DFT results

cubic cadmium(II) telluride was studied in GGA-PBEsol, where its lattice constant a equals 6.496 Å. In experiments on it, a = 6.46 Å (diamond-like).